DFT results

crystal	system	theory	remark	shortest O–Hf bond length [angstrom]	longest O-Hf bond distance [angstrom]
clean monoclinic HfO$_{2}$(001) slab	surface O atom (bonded to 4 Hf; 2.9 Å below the adsorbate-free surface's top heavy atom) beside reacted B2H6 (split into BH2 (on Hf and O) and BH4 (on Hf)), surface coverage 0.95 nm⁻²	r²SCAN+rVV10	the surface is metastable, as it has a lower form; other products may be lower	2.08	2.74